First-principles data

| Compound | Symmetry | Functional | Remark | Result |
|---|---|---|---|---|
| Cu2Al2SeS3 | C2 | r2SCAN | signs depend on the cell's orientation | piezoelectric strain coefficient (d14) -0.7 pC/N; piezoelectric strain coefficient (d16) 1.6 pC/N; piezoelectric strain coefficient (d21) 1.2 pC/N; piezoelectric strain coefficient (d22) -0.5 pC/N; piezoelectric strain coefficient (d23) -1.2 pC/N; piezoelectric strain coefficient (d25) -0.7 pC/N |
| SiO2 | Cc, monoclinic | r2SCAN | - | elastic constant (C11) 62.2 GPa; elastic constant (C12) 8.7 GPa; elastic constant (C13) 17.8 GPa; elastic constant (C22) 64.0 GPa; elastic constant (C23) -15.3 GPa; elastic constant (C33) 63.7 GPa |
| Y2Cl3 | C2/m, monoclinic | r2SCAN+rVV10 | without LO-TO splitting | top optical phonon 267 cm⁻¹ |
| GaYO3 | C2/c, monoclinic | r2SCAN | - | rms displacement along one axis at 0 K (Y) 0.037 Å; rms displacement along one axis at 0 K (Ga) 0.037 Å; rms displacement along one axis at 0 K (O) 0.057 Å |